trigonal Li2Mg2O9W2 [P-3c1] | r2SCAN | bulk modulus 98 GPa
orthorhombic CdFO4TiY [Pnma] | r2SCAN | bulk modulus 123 GPa